Relaxed structures from a DFT study of these cases:
- a Si vacancy with added 2 H near the interface of nitrided SiO2 on 4H-SiC(11-20)
- a Si vacancy near the interface of nitrided SiO2 on 4H-SiC(11-20)

They can include metastable forms and reference structures, such as a clean host or a free molecule. Learned potentials proposed many of the starting structures, and made any amorphous part.

A periodic cell (C68H6N12O60Si106), relaxed in r2SCAN:
252
Lattice="10.6618 0 0 0 10.0772 0 0.2082 1.0451 27.3764" pbc="T T T"
Si 2.633 0.169 0.595
C 2.722 2.13 0.56
Si 0.947 2.881 0.632
Si 8.014 0.401 0.723
Si 9.949 5.386 0.678
Si 6.195 7.816 0.707
C 6.301 9.69 0.698
Si 6.266 2.854 0.779
Si 4.586 5.286 0.774
Si 0.934 7.841 0.768
N 1.003 9.604 0.848
N 7.851 2.151 0.907
N 0.874 4.643 0.85
N 6.21 4.606 0.894
N 4.621 7.038 0.904
N 10.008 7.136 0.896
C 0.039 2.128 2.13
C 8.932 4.668 2.121
C 7.202 7.172 2.148
C 3.616 9.659 2.126
Si 0.073 0.239 2.167
Si 5.373 0.264 2.196
C 5.345 2.147 2.242
Si 3.58 2.745 2.199
Si 8.91 2.778 2.172
C 3.58 4.642 2.217
Si 1.817 5.273 2.2
Si 7.163 5.285 2.193
C 1.872 7.154 2.218
Si 3.643 7.753 2.205
Si 8.977 7.799 2.177
C 8.96 9.701 2.155
Si 2.717 0.219 3.707
Si 8.067 0.248 3.731
C 2.691 2.119 3.724
C 8.061 2.151 3.748
Si 0.916 2.752 3.719
C 0.932 4.645 3.746
Si 9.819 5.283 3.723
C 9.828 7.184 3.746
Si 6.296 7.799 3.727
C 0.936 9.687 3.737
C 6.284 9.691 3.724
Si 6.269 2.768 3.759
C 6.282 4.661 3.756
Si 4.492 5.275 3.759
C 4.515 7.176 3.763
Si 0.955 7.794 3.751
Si 0.058 0.24 5.279
Si 5.392 0.24 5.267
C 0.047 2.134 5.273
C 5.378 2.135 5.286
Si 3.597 2.752 5.272
Si 8.936 2.762 5.286
C 3.601 4.642 5.288
C 8.937 4.651 5.271
Si 1.824 5.274 5.282
Si 7.162 5.284 5.286
C 1.839 7.171 5.285
C 7.174 7.178 5.27
Si 3.618 7.797 5.287
Si 8.948 7.8 5.281
C 3.612 9.686 5.262
C 8.943 9.689 5.276
C 2.713 2.134 6.819
C 8.045 2.137 6.826
Si 0.937 2.758 6.815
Si 6.267 2.763 6.819
C 0.939 4.646 6.822
C 6.271 4.651 6.823
Si 4.494 5.278 6.824
Si 9.828 5.281 6.815
C 4.503 7.174 6.825
C 9.835 7.175 6.817
Si 0.95 7.797 6.819
Si 6.28 7.798 6.805
C 0.945 9.686 6.824
C 6.276 9.687 6.807
Si 2.72 10.318 6.81
Si 8.053 10.32 6.816
C 1.844 7.173 8.348
C 7.168 7.177 8.337
Si 5.385 10.322 8.337
C 5.376 2.137 8.352
C 10.709 2.133 8.356
Si 3.6 2.763 8.362
Si 8.934 2.759 8.363
C 8.935 4.647 8.356
C 3.605 4.65 8.361
Si 1.828 5.279 8.358
Si 7.161 5.283 8.357
Si 3.617 7.799 8.362
Si 8.947 7.794 8.353
C 3.609 9.69 8.355
C 8.943 9.686 8.359
Si 10.719 10.317 8.368
C 2.705 2.138 9.909
C 8.037 2.134 9.907
Si 0.925 2.756 9.901
Si 6.265 2.772 9.879
C 0.935 4.642 9.894
C 6.27 4.653 9.896
Si 4.495 5.283 9.9
Si 9.822 5.271 9.9
C 4.51 7.182 9.906
C 9.855 7.167 9.874
Si 0.961 7.791 9.884
Si 6.286 7.8 9.875
C 0.949 9.684 9.918
C 6.277 9.693 9.873
Si 2.717 10.322 9.899
Si 8.058 10.317 9.901
C 7.248 7.159 11.328
C 10.7 2.127 11.441
C 5.368 2.193 11.427
C 3.611 4.662 11.435
Si 1.821 5.273 11.431
Si 7.149 5.285 11.445
C 1.842 7.179 11.411
Si 3.62 7.802 11.449
Si 8.997 7.786 11.419
C 8.953 9.685 11.44
Si 5.369 10.35 11.361
Si 8.917 2.741 11.454
Si 3.565 2.779 11.458
C 8.92 4.629 11.45
C 3.605 9.707 11.453
Si 10.73 10.308 11.476
H 6.84 7.536 12.265
C 6.309 10.085 12.927
C 2.656 2.156 13.041
Si 0.88 2.731 13.014
Si 6.232 2.819 13.002
C 0.923 4.632 12.975
C 6.26 4.701 13.02
Si 4.47 5.303 13.006
Si 9.829 5.285 12.972
C 4.434 7.173 13.025
C 9.885 7.17 12.953
Si 0.981 7.786 12.979
Si 8.138 10.263 13.03
Si 2.706 10.35 13.01
C 7.998 2.136 13.052
H 5.464 7.508 13.124
C 0.958 9.679 13.077
N 10.571 2.001 14.326
N 5.201 2.217 14.294
N 3.471 4.644 14.315
N 1.97 7.118 14.263
Si 1.866 5.38 14.42
N 7.394 7.114 14.45
N 9.036 9.574 14.364
Si 5.325 10.546 14.433
Si 3.606 2.91 14.486
Si 7.237 5.446 14.501
Si 3.548 7.831 14.504
Si 8.92 7.779 14.484
C 3.655 9.708 14.489
Si 8.998 2.77 14.576
C 9.007 4.66 14.558
Si 10.614 10.326 14.575
H 3.142 10.076 15.39
O 6.354 10.157 15.593
O 0.942 5.096 15.744
O 9.81 7.125 15.737
H 8.416 2.251 15.83
O 6.437 4.82 15.785
Si 10.011 5.503 15.923
O 4.129 7.321 15.927
O 3.106 2.527 16.004
O 0.471 9.905 16.086
O 4.148 4.671 17.136
Si 5.743 5.012 17.207
Si 6.413 10 17.174
Si 3.322 3.319 17.426
O 9.545 5.056 17.412
Si 4.654 7.569 17.431
O 5.163 9.091 17.621
O 7.804 9.332 17.581
O 5.861 6.535 17.724
Si 0.554 9.959 17.721
O 6.416 1.386 17.809
O 0.413 1.431 18.134
O 1.896 3.583 18.108
O 6.396 3.981 18.263
O 1.977 9.406 18.257
O 4.211 2.48 18.503
O 3.467 7.314 18.5
O 10.099 9.139 18.581
Si 5.819 2.549 18.727
Si 0.943 2.654 19.027
Si 9.876 5.014 18.991
Si 8.542 9.276 19.011
O 0.441 6.03 19.323
Si 2.765 8.494 19.347
O 10.313 3.524 19.451
O 7.899 8.017 19.793
O 8.621 5.484 19.914
O 8.269 10.582 19.945
O 3.948 9.326 20.066
O 6.291 2.316 20.241
O 1.815 2.144 20.285
O 1.797 7.901 20.505
Si 0.669 6.78 20.743
Si 8.439 6.86 20.77
Si 7.209 1.196 20.966
O 9.908 7.396 21.234
Si 4.567 9.776 21.482
O 6.154 10.135 21.468
Si 2.354 1.824 21.757
O 3.753 1.036 21.86
O 1.047 5.706 21.904
O 7.469 6.626 22.034
O 8.063 1.955 22.12
O 1.179 0.96 22.476
O 4.303 8.576 22.535
O 2.642 3.162 22.629
O 9.692 4.108 22.643
O 7.011 4.215 22.935
Si 8.334 3.272 23.033
Si 0.187 5.15 23.164
Si 6.844 5.791 23.288
O 5.307 6.299 23.554
Si 4.942 7.876 23.838
O 10.181 6.362 23.971
O 6.395 8.528 24.053
Si 1.024 10.835 24.072
Si 2.314 3.385 24.197
O 1.205 4.541 24.254
O 10.136 10.71 24.439
O 1.912 9.579 24.526
O 8.59 2.785 24.566
O 7.691 5.98 24.668
O 1.648 2.052 24.824
O 8.888 8.257 25.048
O 7.561 10.522 25.015
O 3.604 3.738 25.087
Si 9.098 6.656 25.112
O 4.013 8.215 25.135
Si 8.897 1.33 25.191
Si 7.433 8.932 25.194
Si 2.855 9.166 25.769
Si 4.044 3.991 26.616
O 9.536 6.12 26.578
O 6.905 8.396 26.62
O 3.396 10.487 26.613
O 9.171 1.317 26.779
O 5.596 3.473 26.827
H 0.41 3.615 26.776
O 4.112 5.62 26.842
O 1.892 8.363 26.796
H 5.971 11.081 27.183

A periodic cell (C68H6N12O60Si106), relaxed in r2SCAN:
252
Lattice="10.6618 0 0 0 10.0772 0 0.2082 1.0451 27.3764" pbc="T T T"
Si 2.627 0.172 0.596
C 2.716 2.134 0.559
Si 0.94 2.885 0.633
Si 8.008 0.405 0.725
Si 9.942 5.39 0.681
Si 6.189 7.82 0.709
C 6.294 9.694 0.699
Si 6.26 2.858 0.782
Si 4.579 5.291 0.774
Si 0.926 7.845 0.77
N 0.996 9.608 0.848
N 7.846 2.156 0.908
N 0.867 4.647 0.851
N 6.204 4.611 0.896
N 4.615 7.043 0.902
N 10 7.14 0.899
C 0.033 2.132 2.13
C 8.925 4.672 2.124
C 3.609 9.664 2.125
Si 0.066 0.243 2.168
Si 5.367 0.269 2.198
C 5.339 2.152 2.244
Si 3.574 2.749 2.2
Si 8.903 2.782 2.175
C 3.573 4.646 2.216
Si 1.81 5.277 2.201
Si 7.155 5.289 2.197
C 1.864 7.158 2.219
C 7.195 7.177 2.152
Si 3.636 7.758 2.204
Si 8.969 7.804 2.18
C 8.953 9.705 2.156
Si 2.709 0.224 3.708
Si 8.059 0.254 3.735
C 2.684 2.123 3.724
Si 0.909 2.757 3.721
C 0.925 4.65 3.746
Si 9.811 5.288 3.727
Si 6.287 7.804 3.731
C 0.928 9.692 3.738
C 6.276 9.697 3.727
C 8.055 2.156 3.751
Si 6.262 2.773 3.763
C 6.275 4.666 3.758
Si 4.484 5.279 3.759
C 4.506 7.181 3.761
C 9.819 7.189 3.75
Si 0.946 7.799 3.753
Si 0.05 0.246 5.282
Si 5.384 0.246 5.271
C 0.041 2.139 5.274
C 5.372 2.141 5.288
Si 3.59 2.757 5.273
Si 8.929 2.767 5.291
C 3.594 4.646 5.286
C 8.929 4.657 5.275
Si 1.816 5.278 5.283
Si 7.154 5.289 5.291
C 1.828 7.176 5.286
C 7.163 7.183 5.275
Si 3.607 7.803 5.284
Si 8.937 7.806 5.287
C 3.603 9.692 5.261
C 8.934 9.695 5.279
C 2.708 2.139 6.818
C 8.04 2.144 6.832
Si 0.931 2.763 6.816
Si 6.262 2.767 6.825
C 0.931 4.651 6.821
C 6.265 4.657 6.828
Si 4.487 5.282 6.821
Si 9.819 5.286 6.82
C 4.489 7.179 6.819
C 9.821 7.181 6.826
Si 0.935 7.803 6.818
Si 6.263 7.807 6.809
C 0.936 9.692 6.826
C 6.267 9.694 6.811
Si 2.712 10.323 6.811
Si 8.045 10.326 6.822
C 1.82 7.179 8.349
C 7.154 7.184 8.342
Si 5.38 10.325 8.349
C 5.375 2.141 8.357
C 10.707 2.14 8.359
Si 3.598 2.765 8.361
Si 8.93 2.764 8.373
C 3.598 4.653 8.355
C 8.93 4.654 8.363
Si 1.82 5.283 8.356
Si 7.155 5.29 8.366
Si 3.599 7.805 8.351
Si 8.928 7.805 8.364
C 3.601 9.694 8.353
C 8.935 9.693 8.365
Si 10.711 10.324 8.371
C 2.709 2.14 9.908
C 8.042 2.142 9.92
Si 0.93 2.76 9.902
Si 6.262 2.772 9.892
C 0.933 4.65 9.894
C 6.267 4.652 9.897
Si 4.496 5.283 9.888
Si 9.814 5.281 9.907
C 4.494 7.18 9.878
C 9.815 7.178 9.902
Si 0.938 7.805 9.886
Si 6.26 7.813 9.897
C 0.94 9.691 9.921
C 6.271 9.7 9.885
Si 2.718 10.324 9.903
Si 8.051 10.323 9.91
C 7.219 7.119 11.307
C 10.712 2.133 11.445
C 5.383 2.178 11.426
Si 3.596 2.774 11.448
C 3.622 4.654 11.42
Si 1.841 5.275 11.418
Si 7.145 5.281 11.448
C 1.84 7.184 11.394
Si 3.635 7.815 11.417
C 3.615 9.71 11.446
Si 5.395 10.363 11.406
Si 8.927 2.752 11.473
C 8.932 4.641 11.457
Si 8.945 7.817 11.474
C 8.94 9.701 11.459
Si 10.721 10.314 11.479
C 6.288 9.841 12.949
C 2.683 2.153 13.037
Si 0.909 2.729 13.008
Si 6.266 2.785 12.993
C 0.951 4.635 12.971
C 6.294 4.677 13.035
Si 4.502 5.285 12.973
Si 9.86 5.286 12.964
C 4.413 7.125 12.956
C 9.903 7.174 12.974
Si 1.016 7.799 12.961
H 6.201 8.754 12.983
Si 2.719 10.347 12.998
Si 8.085 10.314 13.032
C 8.041 2.144 13.059
C 0.967 9.683 13.079
N 2.076 7.109 14.215
N 10.604 2.011 14.329
N 5.241 2.18 14.288
N 3.527 4.625 14.304
Si 1.93 5.362 14.395
N 9.036 9.586 14.371
Si 5.354 10.509 14.388
Si 3.655 2.884 14.474
Si 7.28 5.346 14.518
Si 9.028 7.822 14.5
Si 3.651 7.857 14.473
C 3.669 9.713 14.481
Si 9.026 2.775 14.55
C 9.047 4.673 14.566
N 7.478 7.068 14.558
H 6.645 7.633 14.62
Si 10.625 10.34 14.571
H 3.145 10.05 15.386
O 6.343 10.07 15.585
O 0.999 5.126 15.729
O 9.873 7.137 15.75
H 8.451 2.275 15.819
O 6.452 4.823 15.813
Si 10.066 5.507 15.922
O 4.269 7.344 15.886
O 3.136 2.526 15.995
O 0.478 9.904 16.084
O 4.154 4.677 17.145
Si 5.746 5.013 17.235
Si 6.423 10.008 17.17
Si 3.332 3.313 17.416
O 9.587 5.059 17.404
Si 4.681 7.584 17.433
O 7.817 9.346 17.579
O 5.874 6.537 17.749
O 5.187 9.099 17.665
Si 0.557 9.965 17.718
O 6.426 1.412 17.759
O 0.401 1.434 18.132
O 1.903 3.572 18.094
O 6.401 3.985 18.287
O 1.984 9.431 18.266
O 3.449 7.325 18.444
O 4.219 2.476 18.497
O 10.109 9.133 18.577
Si 5.825 2.542 18.72
Si 0.949 2.651 19.022
Si 9.894 5.015 18.989
Si 8.554 9.274 19.01
O 0.458 6.029 19.322
Si 2.77 8.494 19.334
O 10.324 3.526 19.451
O 7.904 8.012 19.782
O 8.632 5.486 19.899
O 8.279 10.575 19.948
O 3.968 9.292 20.064
O 6.292 2.287 20.227
O 1.82 2.142 20.28
O 1.808 7.896 20.494
Si 0.677 6.78 20.743
Si 8.445 6.857 20.763
Si 7.214 1.182 20.97
O 9.914 7.397 21.225
Si 4.573 9.763 21.481
O 6.161 10.121 21.473
O 3.755 1.026 21.838
Si 2.359 1.818 21.753
O 1.05 5.708 21.905
O 7.473 6.622 22.024
O 8.063 1.955 22.117
O 1.183 0.957 22.474
O 4.301 8.573 22.542
O 2.654 3.153 22.626
O 9.691 4.111 22.637
O 7.011 4.214 22.927
Si 8.334 3.273 23.03
Si 0.188 5.149 23.163
Si 6.846 5.791 23.283
O 5.309 6.298 23.55
Si 4.941 7.873 23.845
O 10.184 6.361 23.973
O 6.393 8.526 24.058
Si 1.027 10.832 24.071
Si 2.32 3.382 24.194
O 1.207 4.534 24.246
O 10.138 10.714 24.439
O 1.913 9.575 24.523
O 8.591 2.786 24.562
O 7.694 5.978 24.66
O 1.654 2.049 24.821
O 8.887 8.257 25.045
O 7.562 10.522 25.008
O 3.606 3.741 25.085
Si 9.099 6.657 25.112
O 4.01 8.212 25.14
Si 8.897 1.332 25.191
Si 7.433 8.934 25.197
Si 2.851 9.164 25.773
Si 4.04 3.995 26.617
O 9.532 6.123 26.578
O 6.907 8.402 26.623
O 3.39 10.487 26.614
O 9.165 1.32 26.779
O 5.592 3.477 26.829
H 0.404 3.619 26.776
O 4.107 5.623 26.84
O 1.882 8.366 26.796
H 5.963 11.086 27.185

A periodic cell (C68H6N12O60Si106, net moment 2 μB), relaxed in r2SCAN:
252
Lattice="10.6618 0 0 0 10.0772 0 0.2082 1.0451 27.3764" pbc="T T T"
Si 2.632 0.175 0.595
C 2.721 2.136 0.558
Si 0.946 2.887 0.632
Si 8.013 0.407 0.723
Si 9.948 5.391 0.678
Si 6.195 7.822 0.708
C 6.3 9.695 0.697
Si 6.265 2.86 0.779
N 0.873 4.649 0.849
Si 4.585 5.293 0.773
Si 0.932 7.847 0.769
N 1.002 9.61 0.846
N 7.851 2.157 0.905
N 6.21 4.612 0.893
N 4.62 7.045 0.902
N 10.006 7.142 0.895
C 0.039 2.134 2.129
C 8.931 4.674 2.121
C 7.201 7.178 2.149
C 3.615 9.666 2.124
Si 0.072 0.245 2.167
Si 5.373 0.27 2.195
C 5.345 2.153 2.241
Si 3.58 2.751 2.198
Si 8.909 2.784 2.172
C 3.58 4.648 2.215
Si 1.816 5.279 2.199
Si 7.162 5.291 2.194
C 1.871 7.16 2.217
Si 3.642 7.759 2.204
Si 8.976 7.806 2.177
C 8.959 9.707 2.154
Si 2.716 0.226 3.707
Si 8.066 0.255 3.731
C 2.691 2.125 3.723
C 8.061 2.158 3.747
Si 0.915 2.759 3.719
C 0.932 4.652 3.744
Si 9.819 5.29 3.723
C 9.827 7.191 3.746
Si 6.295 7.806 3.728
C 0.935 9.694 3.736
C 6.283 9.698 3.724
Si 6.268 2.774 3.759
C 6.282 4.668 3.755
Si 4.491 5.281 3.758
C 4.514 7.182 3.762
Si 0.954 7.801 3.751
Si 0.057 0.247 5.279
Si 5.391 0.247 5.267
C 0.047 2.141 5.272
C 5.378 2.142 5.285
Si 3.597 2.759 5.271
Si 8.936 2.769 5.287
C 3.601 4.648 5.286
C 8.936 4.659 5.271
Si 1.823 5.28 5.281
Si 7.161 5.291 5.287
C 1.838 7.178 5.284
C 7.172 7.185 5.271
Si 3.616 7.804 5.286
Si 8.946 7.808 5.283
C 3.611 9.693 5.26
C 8.942 9.696 5.275
C 2.714 2.141 6.816
C 8.045 2.145 6.827
Si 0.937 2.765 6.814
Si 6.268 2.769 6.821
C 0.939 4.653 6.82
C 6.272 4.658 6.824
Si 4.494 5.285 6.822
Si 9.827 5.288 6.815
C 4.5 7.181 6.823
C 9.832 7.183 6.819
Si 0.947 7.805 6.817
Si 6.277 7.807 6.807
C 0.943 9.694 6.823
C 6.274 9.695 6.807
Si 2.719 10.325 6.809
Si 8.052 10.328 6.817
C 1.837 7.181 8.348
C 7.166 7.184 8.339
Si 5.386 10.328 8.342
C 5.379 2.145 8.352
C 10.711 2.141 8.355
Si 3.603 2.768 8.36
Si 8.934 2.766 8.367
C 3.606 4.656 8.358
C 8.937 4.655 8.356
Si 1.829 5.285 8.355
Si 7.162 5.291 8.358
Si 3.612 7.807 8.358
Si 8.941 7.805 8.354
C 3.607 9.697 8.352
C 8.94 9.695 8.359
Si 10.716 10.325 8.366
C 2.709 2.142 9.905
C 8.043 2.143 9.913
Si 0.931 2.762 9.898
Si 6.266 2.778 9.886
C 0.938 4.65 9.892
C 6.276 4.66 9.896
Si 4.5 5.288 9.895
Si 9.823 5.282 9.898
C 4.508 7.186 9.896
C 9.835 7.178 9.886
Si 0.946 7.803 9.879
Si 6.283 7.811 9.877
C 0.944 9.692 9.915
C 6.276 9.698 9.874
Si 2.718 10.326 9.898
Si 8.054 10.326 9.903
C 10.71 2.135 11.439
C 5.375 2.183 11.418
Si 3.587 2.778 11.447
C 8.931 4.644 11.447
C 3.617 4.659 11.426
Si 1.835 5.278 11.421
Si 7.156 5.289 11.441
C 1.833 7.186 11.4
C 7.212 7.167 11.364
Si 3.619 7.817 11.428
Si 8.972 7.807 11.431
C 3.607 9.711 11.445
C 8.947 9.697 11.446
Si 5.383 10.352 11.385
Si 8.926 2.754 11.463
Si 10.723 10.316 11.472
H 6.692 7.544 12.252
C 6.29 9.966 12.933
C 2.674 2.156 13.036
Si 0.9 2.732 13.006
Si 6.252 2.786 12.99
C 0.939 4.638 12.972
C 6.279 4.691 13.027
Si 4.478 5.286 12.993
Si 9.85 5.289 12.959
C 4.344 7.126 13.003
C 9.887 7.175 12.963
Si 0.998 7.796 12.967
Si 8.098 10.298 13.02
Si 2.71 10.35 12.997
C 8.034 2.147 13.051
C 0.958 9.684 13.075
N 10.593 2.013 14.326
N 5.227 2.191 14.296
N 3.499 4.627 14.317
N 2.016 7.117 14.25
Si 1.901 5.369 14.406
N 9.03 9.584 14.368
Si 5.335 10.511 14.396
Si 9.014 2.775 14.547
Si 3.635 2.888 14.479
Si 7.26 5.353 14.513
N 7.45 7.08 14.546
Si 9.012 7.819 14.488
Si 3.591 7.86 14.503
C 3.648 9.719 14.487
C 9.027 4.676 14.56
Si 10.619 10.341 14.568
H 6.627 7.654 14.662
H 3.13 10.082 15.385
O 6.324 10.055 15.586
O 0.97 5.109 15.736
O 9.847 7.133 15.743
H 8.437 2.274 15.814
O 6.436 4.829 15.809
Si 10.042 5.505 15.923
O 4.219 7.352 15.914
O 3.12 2.522 16
O 0.469 9.907 16.083
O 4.142 4.675 17.146
Si 5.733 5.014 17.233
Si 6.41 10.003 17.172
Si 3.321 3.312 17.419
O 9.563 5.062 17.407
Si 4.663 7.584 17.451
O 7.806 9.343 17.578
O 5.862 6.538 17.745
O 5.176 9.098 17.679
Si 0.549 9.962 17.717
O 6.417 1.411 17.752
O 0.399 1.43 18.137
O 1.894 3.574 18.099
O 6.392 3.985 18.281
O 1.974 9.419 18.26
O 4.211 2.474 18.497
O 3.447 7.32 18.479
O 10.1 9.131 18.573
Si 5.818 2.541 18.715
Si 0.942 2.651 19.026
Si 9.881 5.014 18.99
Si 8.545 9.271 19.008
O 0.444 6.03 19.322
Si 2.756 8.498 19.346
O 10.314 3.525 19.449
O 7.896 8.01 19.781
O 8.621 5.482 19.904
O 8.272 10.573 19.946
O 3.945 9.312 20.072
O 6.288 2.287 20.222
O 1.816 2.145 20.283
O 1.79 7.902 20.502
Si 0.665 6.78 20.745
Si 8.434 6.856 20.765
Si 7.209 1.182 20.967
O 9.902 7.394 21.229
Si 4.565 9.77 21.486
O 6.154 10.123 21.471
Si 2.357 1.824 21.756
O 3.756 1.036 21.852
O 1.043 5.706 21.903
O 7.462 6.623 22.026
O 8.057 1.956 22.114
O 1.182 0.96 22.475
O 4.298 8.575 22.542
O 2.647 3.161 22.627
O 9.687 4.11 22.636
O 7.007 4.214 22.93
Si 8.33 3.272 23.029
Si 0.183 5.148 23.163
Si 6.841 5.791 23.287
O 5.304 6.299 23.553
Si 4.94 7.875 23.844
O 10.179 6.36 23.969
O 6.393 8.527 24.054
Si 1.027 10.834 24.072
Si 2.316 3.386 24.196
O 1.201 4.536 24.249
O 10.138 10.714 24.437
O 1.915 9.578 24.523
O 8.59 2.785 24.56
O 7.691 5.979 24.663
O 1.653 2.051 24.822
O 8.887 8.257 25.042
O 7.562 10.523 25.007
O 3.604 3.745 25.085
Si 9.097 6.657 25.111
O 4.012 8.215 25.14
Si 8.897 1.332 25.189
Si 7.433 8.934 25.194
Si 2.855 9.168 25.772
Si 4.044 3.997 26.616
O 9.535 6.125 26.577
O 6.908 8.402 26.62
O 3.395 10.491 26.612
O 9.168 1.321 26.776
O 5.596 3.479 26.826
H 0.41 3.621 26.775
O 4.112 5.626 26.84
O 1.888 8.367 26.795
H 5.969 11.087 27.182
